Relaxed structures from a DFT study of Ti substituting for Al at the coincidence interface of NiAl(110) with N-terminated wurtzite AlN(000-1)

They can include metastable forms and reference structures, such as a clean host or a free molecule. Learned potentials proposed many of the starting structures, and made any amorphous part.

A periodic cell (Al97N44Ni54Ti), relaxed in r2SCAN with the first 38 atoms held:
196
Lattice="0 8.0993 0 -11.4542 0 0 0.2327 -0.3445 24.4566" pbc="T T T"
N -10.831 3.317 20.547
N -6.683 7.758 20.545
N -9.78 0.406 20.621
N -1.451 1.138 20.65
N -4.585 1.871 20.622
N -7.696 2.583 20.568
N -2.509 4.079 20.589
N -5.62 4.825 20.615
N -8.712 5.543 20.612
N -0.382 6.274 20.596
N -3.549 7.023 20.559
Al -2.155 5.847 21.09
Al -3.206 0.655 21.216
Al -6.334 1.389 21.159
Al -9.443 2.183 21.192
Al -1.115 2.923 21.241
Al -10.458 5.036 21.162
Al -5.301 6.611 21.161
Al -0.059 -0.08 21.291
Al -4.247 3.633 21.283
Al -7.349 4.309 21.256
Al -8.4 7.311 21.261
Ni -6.362 7.704 23.45
Ni -9.267 3.592 23.529
Ni -3.523 7.71 23.565
Al -10.706 1.596 23.739
Al -7.821 1.606 23.709
Al -4.938 1.633 23.685
Al -2.098 1.623 23.724
Ni -6.432 3.643 23.675
Ni -0.684 3.629 23.657
Ni -3.584 3.658 23.727
Al -7.819 5.661 23.746
Ni -9.199 7.661 23.707
Ni -0.631 7.693 23.741
Al -10.674 5.668 23.791
Al -4.978 5.652 23.759
Al -2.094 5.662 23.805
Al -10.909 3.977 1.223
Al -8.071 3.977 1.226
Al -8.018 8.033 1.224
Al -5.205 8.046 1.183
Al -2.357 8.041 1.234
Ni -9.474 1.933 1.265
Ni -6.617 1.981 1.266
Ni -3.777 1.983 1.296
Ni -0.911 1.954 1.293
Al -5.207 3.99 1.266
Al -2.333 3.99 1.257
Ni -9.458 6.009 1.327
Ni -6.629 5.996 1.333
Ni -3.791 6.018 1.299
Ni -0.889 6.014 1.302
Al -10.905 8.03 1.268
Al -10.933 1.964 3.275
Al -8.051 1.961 3.272
Al -5.179 1.965 3.279
Al -2.339 1.966 3.294
Ni -9.493 3.986 3.253
Ni -6.619 3.993 3.304
Ni -3.754 3.992 3.318
Ni -0.908 3.985 3.276
Al -10.928 6.01 3.315
Al -8.055 6.015 3.326
Al -5.184 6.016 3.321
Al -2.33 6.014 3.313
Ni -9.484 8.038 3.292
Ni -6.603 8.041 3.25
Ni -3.766 8.039 3.26
Ni -0.918 8.039 3.277
Ni -9.517 1.953 5.245
Ni -6.581 1.964 5.244
Al -10.941 -0.059 5.298
Al -8.039 -0.069 5.286
Al -5.171 -0.063 5.312
Al -2.341 -0.06 5.327
Ni -3.744 1.977 5.321
Ni -0.931 1.965 5.3
Al -10.942 3.993 5.306
Al -8.071 3.994 5.285
Al -5.181 3.993 5.333
Ni -9.522 6.024 5.349
Ni -6.604 5.994 5.338
Ni -3.738 6.006 5.347
Al -2.314 3.997 5.365
Ni -0.907 6.026 5.361
Al -8.035 1.967 7.17
Ni -9.517 -0.064 7.287
Ni -6.596 -0.073 7.312
Ni -0.887 -0.051 7.333
Al -10.956 1.997 7.288
Al -5.197 1.984 7.325
Ni -9.482 3.978 7.274
Ni -6.66 4.02 7.327
Al -8.07 6.032 7.325
Ni -3.741 -0.036 7.383
Al -2.337 1.977 7.403
Ni -3.779 4.01 7.389
Ni -0.893 3.989 7.428
Al -10.912 5.97 7.421
Al -5.18 6.035 7.373
Al -2.313 6.021 7.42
Ni -9.432 1.963 9.076
Ni -6.756 2.094 9.211
Al -8.049 0.087 9.258
Al -10.845 -0.025 9.357
Al -5.253 -0.001 9.37
Al -2.235 -0.032 9.379
Ni -0.797 1.961 9.425
Ni -10.773 3.964 9.399
Al -8.24 4.028 9.395
Al -2.373 3.967 9.403
Al -5.309 4.059 9.361
Ni -6.704 6.123 9.385
Ni -9.428 6.163 9.431
Ni -3.889 1.985 9.462
Ni -0.801 5.97 9.501
Ni -3.759 6.069 9.474
Ni -3.685 -0.006 11.221
Al -10.334 2.198 11.186
Ni -0.877 3.727 11.22
Ni -0.68 0.055 11.312
Al -5.732 1.95 11.289
Ni -3.997 3.85 11.307
Ni -6.824 4.364 11.269
Al -10.678 5.441 11.29
Al -8.063 6.516 11.316
Al -2.252 5.945 11.404
Al -5.209 6.147 11.357
Ti -2.376 1.965 11.546
N -9.55 2.16 12.968
N -8.354 7.257 13.046
N -3.169 0.741 13.138
N -6.267 1.457 13.067
N -1.192 2.898 13.144
N -0.093 -0.056 13.191
N -7.369 4.375 13.181
N -10.498 5.17 13.172
N -5.274 6.572 13.213
N -4.216 3.647 13.274
N -2.163 5.882 13.29
Al -9.784 0.378 13.601
Al -7.746 2.612 13.571
Al -10.872 3.379 13.685
Al -6.637 7.797 13.669
Al -1.391 1.109 13.823
Al -4.56 1.904 13.791
Al -2.508 4.124 13.789
Al -5.629 4.793 13.764
Al -8.729 5.531 13.77
Al -0.421 6.332 13.799
Al -3.536 7.077 13.763
N -9.769 0.384 15.543
N -7.718 2.587 15.534
N -10.827 3.34 15.592
N -8.74 5.545 15.641
N -6.667 7.77 15.583
N -1.448 1.134 15.679
N -4.575 1.863 15.663
N -2.485 4.083 15.684
N -5.621 4.807 15.659
N -0.401 6.287 15.683
N -3.539 7.045 15.663
Al -0.044 -0.052 16.225
Al -6.341 1.423 16.184
Al -9.442 2.135 16.159
Al -1.111 2.899 16.234
Al -4.241 3.632 16.233
Al -7.367 4.336 16.189
Al -10.479 5.091 16.223
Al -2.157 5.847 16.238
Al -5.297 6.575 16.199
Al -8.406 7.313 16.188
Al -3.199 0.691 16.258
N -0.067 -0.023 18.123
N -3.199 0.72 18.143
N -6.331 1.444 18.087
N -9.449 2.162 18.067
N -1.119 2.91 18.119
N -4.252 3.651 18.125
N -7.37 4.372 18.096
N -10.478 5.112 18.116
N -2.158 5.866 18.136
N -5.3 6.597 18.098
N -8.421 7.33 18.088
Al -9.781 0.42 18.715
Al -1.447 1.16 18.737
Al -4.59 1.901 18.71
Al -7.711 2.621 18.671
Al -10.824 3.348 18.669
Al -2.505 4.094 18.696
Al -5.63 4.836 18.703
Al -8.728 5.57 18.699
Al -0.396 6.312 18.692
Al -3.553 7.053 18.671
Al -6.679 7.784 18.659

A periodic cell (Al97N44Ni54Ti), relaxed in r2SCAN with the first 38 atoms held:
196
Lattice="0 8.0993 0 -11.4542 0 0 0.2327 -0.3445 24.4566" pbc="T T T"
N -10.831 3.317 20.547
N -6.683 7.758 20.545
N -9.78 0.406 20.621
N -1.451 1.138 20.65
N -4.585 1.871 20.622
N -7.696 2.583 20.568
N -2.509 4.079 20.589
N -5.62 4.825 20.615
N -8.712 5.543 20.612
N -0.382 6.274 20.596
N -3.549 7.023 20.559
Al -2.155 5.847 21.09
Al -3.206 0.655 21.216
Al -6.334 1.389 21.159
Al -9.443 2.183 21.192
Al -1.115 2.923 21.241
Al -10.458 5.036 21.162
Al -5.301 6.611 21.161
Al -0.059 -0.08 21.291
Al -4.247 3.633 21.283
Al -7.349 4.309 21.256
Al -8.4 7.311 21.261
Ni -6.362 7.704 23.45
Ni -9.267 3.592 23.529
Ni -3.523 7.71 23.565
Al -10.706 1.596 23.739
Al -7.821 1.606 23.709
Al -4.938 1.633 23.685
Al -2.098 1.623 23.724
Ni -6.432 3.643 23.675
Ni -0.684 3.629 23.657
Ni -3.584 3.658 23.727
Al -7.819 5.661 23.746
Ni -9.199 7.661 23.707
Ni -0.631 7.693 23.741
Al -10.674 5.668 23.791
Al -4.978 5.652 23.759
Al -2.094 5.662 23.805
Al -10.917 3.969 1.226
Al -8.08 3.97 1.226
Al -8.027 8.026 1.223
Al -5.214 8.039 1.179
Al -2.366 8.033 1.231
Ni -9.482 1.926 1.269
Ni -0.918 1.944 1.296
Ni -6.626 1.974 1.265
Ni -3.787 1.976 1.294
Al -5.216 3.983 1.266
Al -2.34 3.983 1.258
Ni -9.465 6.002 1.324
Ni -6.638 5.988 1.333
Ni -3.799 6.01 1.302
Ni -0.896 6.005 1.299
Al -10.912 8.023 1.267
Ni -6.618 8.025 3.245
Al -10.946 1.949 3.278
Al -8.067 1.946 3.275
Al -5.196 1.949 3.275
Al -2.355 1.95 3.292
Ni -9.507 3.97 3.261
Ni -6.635 3.978 3.306
Ni -3.772 3.975 3.319
Ni -0.923 3.966 3.281
Al -10.943 5.992 3.311
Al -8.068 5.997 3.326
Al -5.201 5.999 3.322
Al -2.348 5.996 3.311
Ni -9.496 8.023 3.287
Ni -3.785 8.024 3.252
Ni -0.934 8.022 3.271
Ni -6.601 1.939 5.24
Ni -9.539 1.929 5.258
Ni -0.952 1.944 5.302
Ni -3.775 1.953 5.31
Al -10.963 3.971 5.313
Al -8.091 3.967 5.294
Al -5.206 3.968 5.342
Ni -9.54 5.996 5.34
Ni -6.626 5.966 5.342
Ni -3.768 5.979 5.348
Ni -0.934 6.007 5.349
Al -10.963 8.015 5.287
Al -8.056 8.005 5.28
Al -5.196 8.009 5.312
Al -2.374 8.016 5.315
Al -2.343 3.973 5.363
Al -8.055 1.934 7.17
Ni -9.537 -0.091 7.261
Ni -0.928 -0.069 7.299
Al -5.231 1.946 7.322
Al -10.979 1.965 7.307
Ni -9.509 3.941 7.295
Ni -6.692 3.988 7.349
Al -8.107 5.994 7.327
Ni -6.628 7.983 7.316
Ni -3.777 -0.081 7.388
Al -2.386 1.938 7.376
Ni -0.932 3.949 7.418
Ni -3.809 3.973 7.411
Al -10.948 5.939 7.404
Al -5.211 5.995 7.38
Al -2.334 5.981 7.409
Ni -9.452 1.908 9.123
Ni -6.787 2.041 9.217
Al -10.886 -0.089 9.304
Al -8.091 0.021 9.251
Al -5.295 -0.058 9.374
Al -2.254 -0.121 9.367
Ni -3.939 1.936 9.434
Ni -0.889 1.882 9.368
Ni -10.835 3.866 9.406
Al -2.376 3.918 9.411
Al -8.281 3.977 9.43
Al -5.338 4.017 9.38
Ni -9.484 6.088 9.43
Ni -6.751 6.069 9.385
Ni -0.809 5.902 9.513
Ni -3.766 6.005 9.467
Ni -3.71 -0.105 11.192
Ti -10.488 2.07 11.216
Ni -0.649 0.056 11.274
Al -5.748 1.947 11.291
Ni -0.959 3.569 11.29
Ni -3.979 3.832 11.308
Ni -6.847 4.345 11.288
Al -10.709 5.291 11.3
Al -8.099 6.487 11.316
Al -2.494 1.841 11.421
Al -2.271 5.888 11.402
Al -5.222 6.093 11.352
N -9.505 2.163 13.014
N -8.335 7.257 13.044
N -3.142 0.771 13.088
N -6.241 1.459 13.07
N -0.064 -0.025 13.169
N -1.119 2.934 13.22
N -7.346 4.377 13.203
N -10.467 5.18 13.181
N -5.254 6.577 13.198
N -4.196 3.668 13.283
N -2.137 5.892 13.281
Al -9.754 0.375 13.632
Al -7.713 2.614 13.6
Al -10.827 3.403 13.735
Al -3.51 7.095 13.738
Al -6.615 7.798 13.663
Al -1.378 1.154 13.781
Al -4.528 1.923 13.779
Al -2.476 4.125 13.786
Al -5.604 4.802 13.779
Al -8.705 5.539 13.782
Al -0.395 6.354 13.782
N -9.75 0.387 15.559
N -7.69 2.592 15.555
N -10.793 3.352 15.628
N -3.521 7.06 15.643
N -6.648 7.776 15.579
N -1.43 1.142 15.658
N -4.551 1.869 15.655
N -2.468 4.094 15.688
N -5.602 4.819 15.669
N -8.721 5.553 15.651
N -0.382 6.3 15.672
Al -0.036 -0.04 16.221
Al -6.314 1.426 16.186
Al -9.417 2.141 16.173
Al -1.094 2.905 16.227
Al -4.221 3.639 16.23
Al -7.347 4.344 16.198
Al -10.463 5.107 16.233
Al -2.14 5.858 16.227
Al -5.275 6.587 16.196
Al -8.384 7.319 16.196
Al -3.175 0.701 16.25
N -0.059 -0.017 18.121
N -3.187 0.724 18.139
N -6.316 1.446 18.089
N -9.435 2.165 18.078
N -1.11 2.914 18.117
N -4.242 3.654 18.125
N -7.359 4.377 18.103
N -10.469 5.122 18.124
N -2.148 5.873 18.13
N -5.287 6.603 18.097
N -8.408 7.335 18.093
Al -9.773 0.423 18.715
Al -1.438 1.165 18.736
Al -4.577 1.904 18.709
Al -7.698 2.623 18.672
Al -10.816 3.353 18.666
Al -2.495 4.099 18.691
Al -5.618 4.84 18.701
Al -8.718 5.575 18.702
Al -0.389 6.319 18.692
Al -3.542 7.058 18.669
Al -6.667 7.787 18.659

A periodic cell (Al97N44Ni54Ti), relaxed in r2SCAN with the first 38 atoms held:
196
Lattice="0 8.0993 0 -11.4542 0 0 0.2327 -0.3445 24.4566" pbc="T T T"
N -10.831 3.317 20.547
N -6.683 7.758 20.545
N -9.78 0.406 20.621
N -1.451 1.138 20.65
N -4.585 1.871 20.622
N -7.696 2.583 20.568
N -2.509 4.079 20.589
N -5.62 4.825 20.615
N -8.712 5.543 20.612
N -0.382 6.274 20.596
N -3.549 7.023 20.559
Al -2.155 5.847 21.09
Al -3.206 0.655 21.216
Al -6.334 1.389 21.159
Al -9.443 2.183 21.192
Al -1.115 2.923 21.241
Al -10.458 5.036 21.162
Al -5.301 6.611 21.161
Al -0.059 -0.08 21.291
Al -4.247 3.633 21.283
Al -7.349 4.309 21.256
Al -8.4 7.311 21.261
Ni -6.362 7.704 23.45
Ni -9.267 3.592 23.529
Ni -3.523 7.71 23.565
Al -10.706 1.596 23.739
Al -7.821 1.606 23.709
Al -4.938 1.633 23.685
Al -2.098 1.623 23.724
Ni -6.432 3.643 23.675
Ni -0.684 3.629 23.657
Ni -3.584 3.658 23.727
Al -7.819 5.661 23.746
Ni -9.199 7.661 23.707
Ni -0.631 7.693 23.741
Al -10.674 5.668 23.791
Al -4.978 5.652 23.759
Al -2.094 5.662 23.805
Al -10.91 3.973 1.223
Al -8.073 3.974 1.225
Al -8.019 8.031 1.221
Al -5.207 8.044 1.18
Al -2.359 8.039 1.232
Ni -9.476 1.93 1.268
Ni -0.913 1.949 1.295
Ni -6.616 1.979 1.269
Ni -3.779 1.981 1.297
Al -5.208 3.987 1.266
Al -2.334 3.987 1.256
Ni -9.458 6.006 1.321
Ni -6.631 5.993 1.329
Ni -3.793 6.016 1.297
Ni -0.89 6.01 1.3
Al -10.906 8.027 1.267
Ni -6.606 8.038 3.247
Al -10.935 1.959 3.277
Al -8.054 1.957 3.274
Al -5.182 1.961 3.283
Al -2.341 1.96 3.297
Ni -9.495 3.98 3.254
Ni -6.623 3.988 3.305
Ni -3.757 3.987 3.318
Ni -0.91 3.977 3.276
Al -10.927 6.004 3.308
Al -8.056 6.009 3.319
Al -5.189 6.011 3.315
Al -2.334 6.008 3.305
Ni -9.483 8.035 3.285
Ni -3.771 8.036 3.255
Ni -0.921 8.029 3.275
Ni -6.59 1.96 5.249
Al -10.94 -0.063 5.29
Al -8.041 -0.072 5.284
Al -5.177 -0.07 5.307
Al -2.349 -0.061 5.323
Ni -9.522 1.95 5.251
Ni -3.749 1.972 5.325
Ni -0.931 1.962 5.305
Al -10.942 3.99 5.304
Al -8.077 3.985 5.291
Al -5.186 3.985 5.336
Ni -9.515 6.019 5.333
Ni -6.609 5.984 5.327
Ni -3.744 5.997 5.332
Ni -0.916 6.028 5.341
Al -2.319 3.988 5.364
Al -8.044 1.959 7.178
Ni -9.519 -0.064 7.283
Ni -6.6 -0.083 7.31
Ni -0.887 -0.049 7.317
Al -10.97 1.994 7.304
Al -5.202 1.971 7.33
Ni -9.497 3.97 7.295
Ni -6.669 4.005 7.335
Al -8.073 6.022 7.317
Ni -3.754 -0.05 7.377
Al -2.335 1.963 7.41
Ni -3.781 3.984 7.398
Ni -0.887 4.001 7.415
Al -10.901 5.974 7.375
Al -5.195 6.017 7.356
Al -2.325 6.011 7.397
Ni -9.445 1.933 9.089
Ni -6.763 2.08 9.218
Al -8.051 0.058 9.253
Al -10.842 -0.061 9.354
Al -2.229 -0.081 9.354
Al -5.26 -0.025 9.37
Ni -10.807 3.945 9.428
Al -2.349 3.937 9.387
Al -8.252 4.005 9.404
Al -5.306 4.042 9.371
Ni -0.793 5.949 9.416
Ni -3.792 6.033 9.43
Ni -9.437 6.12 9.41
Ni -6.714 6.099 9.379
Ni -0.781 1.893 9.464
Ni -3.907 1.959 9.472
Ni -3.649 -0.111 11.204
Al -10.25 2.297 11.192
Al -5.767 1.961 11.29
Ni -0.948 3.638 11.289
Ni -3.942 3.902 11.314
Ni -6.826 4.343 11.268
Al -10.75 5.45 11.308
Al -8.08 6.484 11.308
Ni -0.67 7.802 11.309
Ti -2.228 5.904 11.436
Al -5.211 6.131 11.359
Al -2.467 1.885 11.463
N -9.534 2.165 12.974
N -8.356 7.254 13.034
N -3.161 0.77 13.102
N -6.259 1.457 13.065
N -0.098 -0.048 13.182
N -1.164 2.901 13.191
N -7.361 4.378 13.183
N -10.481 5.164 13.19
N -5.286 6.576 13.219
N -4.222 3.66 13.277
N -2.162 5.876 13.356
Al -9.784 0.378 13.593
Al -7.734 2.617 13.582
Al -10.859 3.381 13.708
Al -6.643 7.798 13.667
Al -1.397 1.129 13.798
Al -4.554 1.916 13.785
Al -2.504 4.091 13.805
Al -5.627 4.8 13.778
Al -8.722 5.533 13.777
Al -0.392 6.337 13.812
Al -3.553 7.103 13.756
N -9.768 0.387 15.537
N -7.712 2.589 15.539
N -10.815 3.34 15.61
N -8.733 5.548 15.647
N -6.669 7.775 15.581
N -1.446 1.133 15.668
N -4.571 1.866 15.658
N -2.484 4.078 15.698
N -5.619 4.811 15.669
N -0.391 6.288 15.693
N -3.542 7.057 15.655
Al -0.044 -0.046 16.223
Al -6.335 1.424 16.185
Al -9.436 2.134 16.165
Al -1.106 2.894 16.235
Al -4.24 3.633 16.239
Al -7.364 4.339 16.197
Al -10.472 5.092 16.231
Al -2.155 5.85 16.225
Al -5.297 6.582 16.199
Al -8.405 7.317 16.189
Al -3.193 0.698 16.258
N -0.065 -0.02 18.122
N -3.197 0.722 18.143
N -6.328 1.444 18.087
N -9.444 2.161 18.071
N -1.117 2.909 18.121
N -4.252 3.652 18.129
N -7.368 4.373 18.101
N -10.475 5.114 18.122
N -2.158 5.869 18.13
N -5.298 6.6 18.099
N -8.42 7.332 18.089
Al -9.78 0.42 18.716
Al -1.445 1.161 18.738
Al -4.587 1.901 18.712
Al -7.708 2.621 18.673
Al -10.822 3.348 18.669
Al -2.503 4.096 18.693
Al -5.628 4.838 18.703
Al -8.726 5.572 18.701
Al -0.396 6.314 18.689
Al -3.551 7.055 18.67
Al -6.678 7.786 18.659

A periodic cell (Al97N44Ni54Ti), relaxed in r2SCAN with the first 38 atoms held:
196
Lattice="0 8.0993 0 -11.4542 0 0 0.2327 -0.3445 24.4566" pbc="T T T"
N -10.831 3.317 20.547
N -6.683 7.758 20.545
N -9.78 0.406 20.621
N -1.451 1.138 20.65
N -4.585 1.871 20.622
N -7.696 2.583 20.568
N -2.509 4.079 20.589
N -5.62 4.825 20.615
N -8.712 5.543 20.612
N -0.382 6.274 20.596
N -3.549 7.023 20.559
Al -2.155 5.847 21.09
Al -3.206 0.655 21.216
Al -6.334 1.389 21.159
Al -9.443 2.183 21.192
Al -1.115 2.923 21.241
Al -10.458 5.036 21.162
Al -5.301 6.611 21.161
Al -0.059 -0.08 21.291
Al -4.247 3.633 21.283
Al -7.349 4.309 21.256
Al -8.4 7.311 21.261
Ni -6.362 7.704 23.45
Ni -9.267 3.592 23.529
Ni -3.523 7.71 23.565
Al -10.706 1.596 23.739
Al -7.821 1.606 23.709
Al -4.938 1.633 23.685
Al -2.098 1.623 23.724
Ni -6.432 3.643 23.675
Ni -0.684 3.629 23.657
Ni -3.584 3.658 23.727
Al -7.819 5.661 23.746
Ni -9.199 7.661 23.707
Ni -0.631 7.693 23.741
Al -10.674 5.668 23.791
Al -4.978 5.652 23.759
Al -2.094 5.662 23.805
Al -10.899 3.981 1.222
Al -8.063 3.982 1.226
Al -8.01 8.038 1.223
Al -2.35 8.046 1.235
Al -5.197 8.051 1.184
Ni -9.465 1.938 1.265
Ni -6.609 1.985 1.27
Ni -3.772 1.988 1.297
Ni -0.903 1.958 1.295
Al -5.201 3.995 1.267
Al -2.326 3.995 1.255
Ni -9.449 6.014 1.325
Ni -6.622 6.001 1.33
Ni -3.784 6.024 1.298
Ni -0.882 6.017 1.304
Al -10.897 8.035 1.268
Ni -3.754 -0.043 3.261
Al -10.914 1.977 3.274
Al -8.035 1.975 3.276
Al -5.169 1.978 3.284
Al -2.325 1.979 3.293
Ni -9.476 4 3.252
Ni -6.606 4.006 3.308
Ni -3.742 4.006 3.315
Ni -0.891 3.996 3.271
Al -10.911 6.024 3.313
Al -8.041 6.028 3.325
Al -5.17 6.031 3.318
Al -2.317 6.028 3.313
Ni -9.466 8.051 3.289
Ni -6.591 8.052 3.254
Ni -0.902 8.052 3.279
Ni -9.492 1.977 5.248
Al -10.913 -0.037 5.299
Al -8.02 -0.045 5.291
Al -5.15 -0.044 5.312
Al -2.32 -0.038 5.326
Ni -6.565 1.985 5.26
Ni -3.727 1.999 5.317
Ni -0.903 1.985 5.292
Al -10.915 4.015 5.303
Al -8.054 4.014 5.289
Al -5.163 4.015 5.335
Ni -9.496 6.047 5.348
Ni -6.586 6.016 5.33
Ni -3.72 6.024 5.347
Al -2.289 4.017 5.354
Ni -0.882 6.053 5.352
Al -8.009 1.995 7.19
Ni -9.483 -0.04 7.298
Ni -6.568 -0.042 7.309
Ni -0.853 -0.022 7.334
Al -10.923 2.02 7.29
Al -5.177 2.014 7.341
Ni -9.46 4.007 7.289
Ni -6.644 4.045 7.322
Al -8.038 6.058 7.331
Ni -3.721 -0.01 7.382
Al -2.294 2 7.377
Ni -3.738 4.023 7.375
Ni -0.85 4.023 7.412
Al -10.882 6.002 7.413
Al -2.29 6.049 7.401
Al -5.159 6.062 7.375
Ni -9.409 1.983 9.089
Al -8.01 0.112 9.269
Ni -6.714 2.134 9.309
Al -5.249 4.097 9.327
Al -10.806 -0.012 9.369
Al -5.218 0.048 9.383
Al -2.208 -0.019 9.369
Ni -3.797 2.035 9.405
Ni -0.757 1.959 9.412
Ni -10.764 3.988 9.409
Al -2.306 4.012 9.373
Al -8.221 4.05 9.41
Ni -9.404 6.169 9.43
Ni -6.678 6.152 9.402
Ni -0.789 6.006 9.47
Ni -3.723 6.101 9.47
Ni -3.653 0.047 11.214
Al -10.316 2.233 11.186
Ni -0.894 3.728 11.231
Ni -0.671 -0.059 11.286
Ni -3.899 3.942 11.251
Ni -6.759 4.31 11.256
Al -10.719 5.484 11.292
Al -8.059 6.516 11.316
Ti -5.563 2.092 11.378
Al -2.227 5.983 11.408
Al -5.177 6.193 11.358
Al -2.349 1.958 11.454
N -9.571 2.158 12.972
N -8.373 7.246 13.044
N -3.206 0.744 13.149
N -6.294 1.441 13.131
N -1.225 2.886 13.128
N -0.121 -0.056 13.192
N -4.279 3.593 13.211
N -7.391 4.371 13.157
N -10.523 5.167 13.17
N -5.295 6.556 13.222
N -2.194 5.868 13.298
Al -9.811 0.372 13.597
Al -7.774 2.609 13.581
Al -10.905 3.374 13.676
Al -6.66 7.776 13.689
Al -1.434 1.113 13.792
Al -2.553 4.096 13.752
Al -5.653 4.781 13.757
Al -8.757 5.523 13.765
Al -0.447 6.329 13.798
Al -3.558 7.074 13.759
Al -4.561 1.873 13.857
N -9.785 0.378 15.54
N -7.741 2.587 15.541
N -10.851 3.334 15.585
N -8.756 5.536 15.636
N -6.685 7.756 15.598
N -1.468 1.128 15.663
N -4.589 1.857 15.702
N -2.518 4.071 15.661
N -5.636 4.795 15.654
N -0.42 6.279 15.683
N -3.557 7.04 15.664
Al -0.065 -0.055 16.214
Al -6.366 1.414 16.19
Al -9.465 2.131 16.158
Al -1.136 2.891 16.221
Al -4.258 3.63 16.249
Al -7.384 4.332 16.194
Al -10.499 5.084 16.218
Al -2.176 5.835 16.224
Al -5.31 6.565 16.202
Al -8.427 7.305 16.19
Al -3.205 0.679 16.268
N -0.078 -0.026 18.117
N -3.206 0.713 18.149
N -6.344 1.44 18.091
N -9.461 2.16 18.067
N -1.132 2.907 18.111
N -4.261 3.65 18.134
N -7.379 4.37 18.098
N -10.487 5.108 18.113
N -2.168 5.858 18.128
N -5.309 6.591 18.1
N -8.433 7.326 18.089
Al -9.793 0.417 18.713
Al -1.454 1.157 18.736
Al -4.599 1.895 18.71
Al -7.722 2.618 18.672
Al -10.836 3.346 18.666
Al -2.513 4.091 18.698
Al -5.64 4.834 18.707
Al -8.739 5.567 18.7
Al -0.405 6.309 18.687
Al -3.56 7.046 18.67
Al -6.689 7.779 18.658
